DFT results

crystal, symmetry, case, expt., method, result
tetragonal ruthenium sesquisilicide, "P-4c2, tetragonal", spin polarisation off, "Ru2Si3 (tetragonal, P-4c2): density = 6.93 g/cm³ (X-ray density)", r2SCAN meta-GGA, density ρ 6.92 g cm⁻³; E_coh 5.92 eV/atom
ScZr4Ti3Fe16, "R3m, rhombohedral", -, -, r2SCAN meta-GGA, density ρ 7.01 g cm⁻³; decomposition energy ΔEd (compound minus competing phases) 2 meV per atom; E_coh 5.02 eV/atom; electronic DOS g(EF) 0.59 per eV per atom